## Al at the Σ7 (321)[-111] symmetric tilt grain boundary in fcc Cu, one solute atom per 0.96 nm²
DFT-r2SCAN results
remark: this method missed its lab check
lowest segregation energy, referenced to a substitutional site in bulk Cu (negative values favour segregation): -0.13 eV